Calculated properties

Compound; Symmetry; Functional; Remark; Energy of mixing from SrZn2F6 and SrZn2Cl6 in the C2/m structure [meV/atom]
SrZn2Cl2F4; Cm; r2SCAN; doubtful: the cell and its end members may not have kept one structure; 25.18
SrZn2Cl4F2; C2/m; r²SCAN+D4; doubtful: the cell and its end members may not have kept one structure; 29.38